Computed values

one Ne atom on free-standing monolayer 1H-MoS2 with one Mo vacancy by transition-state theory on RPBE-D3(0) on r2SCAN+rVV10 geometries (remark: not checked against measurements; rough, by a factor of ten or more; no tunnelling) -> per-pore rate of crossing the membrane barrier as log₁₀(r/s⁻¹), from the free gas at 25 °C and 1 bar -39.5, per-pore rate of crossing the membrane barrier as log₁₀(r/s⁻¹), from the free gas at 400 °C and 1 bar -14.0
single NH3 molecule on freestanding monolayer h-BN with a pore formed by removing one N atom and its three neighbors and replacing the 6 edge atoms with O by transition-state theory on r2SCAN+rVV10 (remark: not checked against measurements; rough, by a factor of ten or more; no tunnelling) -> per-pore rate of crossing the membrane barrier as log₁₀(r/s⁻¹), from the free gas at 25 °C and 1 bar -13.1, log10 A (through-sheet barrier-crossing prefactor A in s⁻¹ per opening, from gas at 1 bar, 25 °C) 2.3, per-pore rate of crossing the membrane barrier as log₁₀(r/s⁻¹), from the free gas at 400 °C and 1 bar -3.3, log10 A (through-sheet barrier-crossing prefactor A in s⁻¹ per opening, from gas at 1 bar, 400 °C) 3.6